Within hybrid DFT (HSE06), Pb₂SeO₄F₂(110) (space group C2/c, #15) (8.7 Å slab) is found to have an average nearest-neighbor distance ⟨d_NN⟩ of 1.945 Å, a film thickness measured between the outermost atomic centers of 6.976 Å and a minimum interatomic distance of 1.626 Å.
Within DFT (r2SCAN), Hf₂Rh₂Au(101) (space group P4/mbm, #127) (10.3 Å slab) is found to have an average nearest-neighbor distance ⟨d_NN⟩ of 2.618 Å, a film thickness measured between the outermost atomic centers of 9.445 Å and a minimum interatomic distance of 2.457 Å.
Within DFT (r2SCAN), the (001) surface of Mo2VO6 (space group P42/mnm) (16.6 Å film) (remark: doubtful) is found to have an average nearest-neighbor distance ⟨d_NN⟩ of 1.923 Å.
Mg₃MoN₄(001) (space group C2/m, #12) (12.1 Å slab) was studied in hybrid DFT (HSE06), where its average nearest-neighbor distance ⟨d_NN⟩ equals 1.930 Å, its film thickness measured between the outermost atomic centers equals 9.773 Å and its minimum interatomic distance equals 1.842 Å.
Within DFT (r2SCAN), BaCo₂N₂(101) (space group I4/mcm, #140) (10.0 Å slab) is found to have an average nearest-neighbor distance ⟨d_NN⟩ of 1.987 Å, a film thickness measured between the outermost atomic centers of 8.269 Å and a minimum interatomic distance of 1.664 Å.
TiCo₂NiSi₂(010) (space group P2₁/m, #11) (3.6 Å slab) was studied in DFT (r2SCAN), where its average nearest-neighbor distance ⟨d_NN⟩ equals 2.236 Å, its film thickness measured between the outermost atomic centers equals 2.046 Å and its minimum interatomic distance equals 2.168 Å.
Within DFT (r2SCAN), wurtzite cadmium telluride(10-10) (space group P6₃mc, #186) (4.0 Å slab) is found to have an average nearest-neighbor distance ⟨d_NN⟩ of 2.771 Å, a film thickness measured between the outermost atomic centers of 2.052 Å and a minimum interatomic distance of 2.771 Å.
Within hybrid DFT (HSE06), the (100) surface of MgS (space group P42/mnm) (10.2 Å film) is found to have an average nearest-neighbor distance ⟨d_NN⟩ of 2.350 Å, a film thickness measured between the outermost atomic centers of 6.906 Å and a minimum interatomic distance of 2.312 Å.
The (010) surface of Sc3Ru2Co (space group Cmmm) (6.6 Å film) was studied in DFT (r2SCAN), where its average nearest-neighbor distance ⟨d_NN⟩ equals 2.697 Å, its film thickness measured between the outermost atomic centers equals 4.440 Å and its minimum interatomic distance equals 2.666 Å.
Within HSE06+D3, an atomically thin sheet of ZrSnSSe₃ (space group Pm, #6) (1-layer) is found to have an average nearest-neighbor distance ⟨d_NN⟩ of 2.614 Å, a thickness between the outermost atoms of 3.241 Å, a unit-cell parameter a of 3.753 Å and a cell parameter along the b axis of 13.11 Å.
A (110) film of HfFeRhAl (about 9 Å thick, with In for the outermost Al) was studied in DFT-PBEsol, where its average nearest-neighbor distance ⟨d_NN⟩ equals 2.585 Å, its thickness between the outermost atoms equals 7.297 Å and its first-neighbor distance from a substitutional site to the film's host atoms equals 2.654 Å.
Within DFT (r2SCAN), Ca₃YHf₂As₆(010) (space group C2/m, #12) (5.9 Å slab) is found to have an average nearest-neighbor distance ⟨d_NN⟩ of 2.716 Å, a film thickness measured between the outermost atomic centers of 4.500 Å and a minimum interatomic distance of 2.602 Å.
Ba₃LaO₄(010) (space group C2/m, #12) (7.5 Å slab) was studied in DFT (r2SCAN), where its average nearest-neighbor distance ⟨d_NN⟩ equals 2.402 Å, its film thickness measured between the outermost atomic centers equals 6.237 Å and its minimum interatomic distance equals 2.235 Å.
A sheet of AgInP2Se6 (space group P-31c) (2 layers) was studied in HSE06+D3, where its average nearest-neighbor distance ⟨d_NN⟩ equals 2.307 Å, its thickness between the outermost atoms equals 10.38 Å and its average interlayer spacing equals 6.834 Å.
The (010) surface of Hf3Rh2CuGaAl2 (space group Amm2) (6.2 Å film) was studied in DFT (r2SCAN), where its average nearest-neighbor distance ⟨d_NN⟩ equals 2.609 Å, its film thickness measured between the outermost atomic centers equals 4.590 Å and its minimum interatomic distance equals 2.512 Å.
A (100) film of InAl2P2As (about 8 Å thick (on the ordered crystal's own axes), with N for the outermost As) was studied in DFT-PBEsol, where its average nearest-neighbor distance ⟨d_NN⟩ equals 2.284 Å, its thickness between the outermost atoms equals 6.697 Å and its first-neighbor distance from a substitutional site to the film's host atoms equals 1.848 Å.